- Sr4PBiO (space group I4mm, No. 107): HSE computed smallest direct gap 1.741 eV